Calculated properties

[DD-PBE0 on HSE06 geometries] m-hafnium dioxide, W_Hf-Vac_O pair, charge 0, spin 1, on the O site with 4 Hf at a mean 2.20 Å, about C1 symmetry, nucleus: Hf with 6 O at 2.06 to 2.19 Å, 3.32 Å from the atom with the most spin (remark: hardly checked against measurements for such a metal; the isotropic part lacks core polarization): ¹⁷⁷Hf Fermi contact hyperfine interaction = -15.4 MHz, axial part (A∥ − A_iso)/2 of the ¹⁷⁷Hf hyperfine tensor = -0.93 MHz